Computed values

PBEsol on HSE06 geometries run on monoclinic HfO2, Lu dopant on a Hf site neighboring a C dopant on an O site, charge 0, spin 1/2, on the O site with 3 Hf at a mean 2.08 Å, about C1 symmetry, nucleus: O with 3 Hf at 2.04 to 2.13 Å, 2.72 Å from the atom with the most spin (remark: the sign means little, as η is near 1) finished: oxygen-17 quadrupole coupling constant (QCC) = -0.56 MHz
PBEsol on HSE06 geometries run on zircon-type HfO4Si, Sc dopant on a Hf site, charge +1, spin 1, about C1 symmetry, nucleus: O with 1 Si at 1.60 Å, 1 Hf at 2.19 Å and 1 Sc at 2.29 Å, 2.73 Å from the atom with the most spin (remark: a lower, rearranged state exists; the sign means little, as η is near 1) finished: oxygen-17 quadrupole coupling constant (QCC) = 2.65 MHz
r2SCAN on HSE06 geometries run on bixbyite In2O3 in Ia-3, Ru on In's site, charge +1, spin 1, on the In site with 6 O at a mean 2.18 Å, about Ci symmetry, nucleus: O with 1 Ru at 2.05 Å and 3 In at 2.19 to 2.25 Å, 2.05 Å from the atom with the most spin, mean of 2 alike finished: oxygen-17 quadrupole coupling constant (QCC) = -3.24 MHz, N↑ − N↓ in the atom's Voronoi cell = 0.026 electrons
r2SCAN on HSE06 geometries run on corundum (Al2O3), native O interstitial neighboring a Ga dopant on an Al site, charge +1, spin 1/2, about C1 symmetry, nucleus: O with 1 O at 1.32 Å and 2 Al at 1.88 to 2.03 Å, 1.32 Å from the atom with the most spin finished: oxygen-17 quadrupole coupling constant (QCC) = -14.6 MHz, N↑ − N↓ in the atom's Voronoi cell = 0.258 electrons